DFT results

Q: What does RPBE give for an isolated Ti adatom on F-terminated TiN(111) (a full F monolayer in place of the next N layer) (including reactions with the surface) (remark: the same calculation in r2SCAN+rVV10 missed its lab check; it reacts with the surface, and a lower structure may well be missing; an idealized termination)?
A: The atomic binding energy to the surface, referenced to the atom in vacuum (positive if bound) is 3.08 eV.

Task: estimate the PBEsol result for a single Ta adatom on Si(111), with one CH3 on each top Si atom (unreacted with the surface) (remark: the same calculation in r2SCAN+rVV10 missed its lab check; may include a change of the surface itself; rests on an intact structure that is metastable against reacting with the surface; a lower structure may have been missed).
Answer: atomic binding energy to the surface, referenced to the atom in vacuum (positive if bound) 0.31 eV

Q: What does r2SCAN+rVV10 give for a single Ni adatom on α-cristobalite SiO2(101) with 4.9 single silanols per nm² (unreacted with the surface) (remark: this method missed its lab check)?
A: The atomic binding energy to the surface, referenced to the atom in vacuum (positive if bound) is 1.18 eV.